Simulation summary

DFT (r2SCAN) gives Y3TiN (Pm-3m) a bulk elastic modulus of 10 GPa.
DFT (PBEsol) predicts that MgPbSnSe3 (P3m1) (on the lattice of MgPbSnS3) has a bulk elastic modulus of 92 GPa.
SevenNet-l3i5 (machine-learned potential) predicts that Ir5Ni (Cmmm) has a bulk elastic modulus of 319 GPa.
DFT (PBEsol) gives CsVCl6 (F-43m) a bulk elastic modulus of 6 GPa.
DFT (PBEsol) gives CuRu4Ni3 (P2/m) a bulk elastic modulus of 268 GPa.
DFT (PBEsol) gives B2 CuTi (Pm-3m) a bulk elastic modulus of 142 GPa.
PET-MAD-S 1.6 (machine-learned potential) predicts that YSc4InN6 (P2/m) has a bulk elastic modulus of 179 GPa.
DFT (PBEsol) gives Sr2PdCoSi2 (P-4m2) a bulk elastic modulus of 27 GPa.
PET-OMat-S (machine-learned potential) predicts that CuGaSeTe (R3m) has a bulk elastic modulus of 50 GPa.
DFT (r2SCAN) gives Ta5WNb6 (Immm) a bulk elastic modulus of 196 GPa.
MACE-MPA-0 (machine-learned potential) predicts that BaCu2Si (Pmmn) has a bulk elastic modulus of 51 GPa.
As measured, SnO2 (P42/mnm) has a bulk modulus of 203 GPa (polycrystal, 293 K, adiabatic). WC gives rutile tin dioxide a bulk elastic modulus of 178 GPa.
PET-MAD-S 1.6 (machine-learned potential) gives Cu3AsTe4 (Pmn21) a bulk elastic modulus of 53 GPa.
MACE-MPA-0+D3(BJ) (machine-learned potential) predicts that CuAgSc2S3Te (Cm) has a bulk elastic modulus of 47 GPa.
DFT (PBEsol) predicts that TiTaFeIr (F-43m) has a bulk elastic modulus of 235 GPa.
DFT (PBEsol) predicts that Ba2AlO3Br (P4/nmm) has a bulk elastic modulus of 39 GPa.